sphalerite-type CdTe, hydrogen-arsenic pair (H_i–As_Te), trigonal C_3v center, charge q = 0 by DFT-r2SCAN → H–As bond length at the defect (64-site supercell, single k-point) 1.532 Å, total spin magnetic moment 0 μB
clean GaAs(001) with the β2(2×4) reconstruction, reaction Zn(CH3)2(g) → ZnCH3* + CH3* (dissociative adsorption; ZnCH3 goes to the As atom and CH3 to the Ga atom) at a threefold atom at the trench's edge and the dimer atom that it bears (bare Ga and bare As), 2.55 nm² slab cell by HSE06-D3(BJ)//r²SCAN+rVV10 (remark: not checked against measurements) → pre-reaction adsorption energy, negative when bound -0.57 eV, E_rxn (product vs. separated reactants) -1.54 eV